We ran DFT (r2SCAN) on Sr7Sb4 [C2/m] and found that its ΔEf is -1.07 eV per atom.